| formula | space group | functional | result |
|---|---|---|---|
| orthorhombic SnSiC | #44 | DFT-PBEsol | enthalpy of formation 0.59 eV per atom |
| tetragonal Ag4Mg2Ba | #139 | PET-OMAD-S (machine-learned potential) | elastic stiffness constant C44 17.97 GPa; Voigt-Reuss-Hill Poisson ratio ν_VRH 0.314; longitudinal sound speed in the polycrystalline material 3.454 km/s; transverse wave speed cT in a polycrystalline solid 1.799 km/s; Debye temperature derived from elastic moduli 215.2 K |